DFT results

At the r2SCAN+rVV10 level, HfCl4 adsorbed on a full inhibitor layer of aniline (bound by aniline → C6H6N* + H*; 1.7 per nm²), less one molecule per cell, on bare amorphous HfO2 (1.19 nm² cell) (remark: not checked against measurements; one patch of a glass that a learned potential made; the reference layer relaxed to a lower form) shows a molecular adsorption energy (negative if bound) of -3.10 eV.

According to transition-state theory on rev-vdW-DF2//r2SCAN+rVV10, the reaction O-H* + Ir(acac)3 → O-Ir(acac)2* + Hacac (Ir(acac)3 = tris(acetylacetonato)iridium) at a full inhibitor layer of (dimethylamino)trimethylsilane (bound by SiMe3(NMe2) + H* → SiC3H9* + C2H7N; 2.8 per nm²), less one molecule per cell, on amorphous SiO2 with 4.1 OH per nm² (1.45 nm² cell, gas at 10 Pa) (remark: not checked against measurements; from a constrained structure, not a true saddle; one patch of a glass that a learned potential made; the slab has a lower form; the top may be a constrained point on the way into the layer; with estimated vibrations) has a Arrhenius activation energy of the reaction from the adsorbed state (250 °C) of 1.65 eV, a log10 of the rate constant of the reaction from the adsorbed state in s⁻¹ (250 °C) of -5.4, a log10 of the reverse rate constant in s⁻¹ (250 °C) of 10.3 and a log10 of the reaction probability per collision (250 °C) of -18.8.

According to transition-state theory on r2SCAN+rVV10, H2 adsorbed on TiN(111) with a full layer of O in the places of the next N, and H on one O in three, carrying the product of O-H* + WF<sub>6</sub> → O-WF<sub>5</sub>* + HF (10 Pa gas pressure, 0.93 nm² cell) (remark: not checked against measurements) has a log10 of the equilibrium fractional coverage by the intact molecule, ignoring reactions (250 °C) of -7.0.